DFT results

[harmonic transition-state theory on RPBE//rev-vdW-DF2] the reaction Ru(EtCp)(dmpd)* + O* → Ru(dmpd)* + cyclo[C(CH2CH3)(O)CHCHCHCH]* on Ru(0001) precovered with 7.5 O per nm², 1.59 nm² cell, dmpd: 2,4-dimethylpentadienyl (remark: the path may rise further; only an estimate, as no saddle converged; may be too fast, as any rise to the separated fragments isn't counted): log10 of the site-normalized forward rate constant in s⁻¹ at unit coverages, 200 °C = -12.9, log10 of the site-normalized forward rate constant in s⁻¹ at unit coverages, 300 °C = -8.2, log10 of the site-normalized forward rate constant in s⁻¹ at unit coverages, 400 °C = -4.9
[harmonic transition-state theory on r2SCAN+rVV10//rev-vdW-DF2] the reaction acac* + NH3* → Hacac* + NH2* on Mo(321), Hacac: acetylacetone (enol), acac: acetylacetonate (remark: the same calculation in rev-vdW-DF2 missed its lab check on barriers): log10 of the site-normalized forward rate constant in s⁻¹ at unit coverages, 200 °C = 3.6, log10 of the site-normalized forward rate constant in s⁻¹ at unit coverages, 300 °C = 5.0, log10 of the site-normalized forward rate constant in s⁻¹ at unit coverages, 400 °C = 6.0, log10 of the reverse rate constant in s⁻¹ at 300 °C, per site at unit coverages = 4.7